When the ligand redistribution TaF₅(g) + GeH₄(g) → TaHF₄(g) + GeH₃F(g) is calculated with ωB97X-D3(BJ), the molar activation entropy from infinitely separated reactants along the singlet reaction path at 1 bar and 298 K is -130.0 J/(mol K) and the ZPE contribution to ΔH‡ relative to the separated reactants on the singlet surface is 5.8 kJ/mol.